Computed values

MoCl₅* → MoCl₄* + Cl* on Mo(110) already carrying 3.6 × 10¹⁴ CH₃/cm², periodic surface cell of 1.12 square nanometres
functional: optB88-vdW//rev-vdW-DF2
remark: the same calculation in rev-vdW-DF2 missed its lab check on clean surfaces' barriers; the saddle has no imaginary mode on a rigid slab; the layer rearranges into a higher form than its reference, and a lower one may exist; the clean surface's value is doubtful
TS energy shift, covered minus clean surface, gas-referenced: 0.22 eV

reaction Ru(acac)3* → Ru(CH3C(O)CHC(CH2)O)(acac)2* + H* on Ru(0001) precovered with 0.6 acac per nm², 1.59 nm² cell, acac: acetylacetonate
functional: RPBE//rev-vdW-DF2
TS energy shift, covered minus clean surface, gas-referenced: 0.25 eV

reaction CH₂* → CH* + H* on Ir(111) precovered with 7.8 CH per nm², periodic surface cell of 1.03 square nanometres
functional: r²SCAN+rVV10//rev-vdW-DF2
remark: the same calculation in rev-vdW-DF2 missed its lab check on clean surfaces' barriers; the clean surface's value is doubtful
TS energy shift, covered minus clean surface, gas-referenced: 0.47 eV

the reaction Rh(cod)(Cp)* + O* → Rh(cyclo[CCHCHCHCH])(cod)* + OH* on Rh(111) precovered with 7.6 O per nm², 1.57 nm² cell, cod: 1,5-cyclooctadiene
functional: optB88-vdW//rev-vdW-DF2
remark: the same calculation in rev-vdW-DF2 missed its lab check on clean surfaces' barriers; the layer rearranges into a higher form than its reference, and a lower one may exist; the search may have missed a lower arrangement of the layer; the clean surface's cell may differ in width
TS energy shift, covered minus clean surface, gas-referenced: 0.28 eV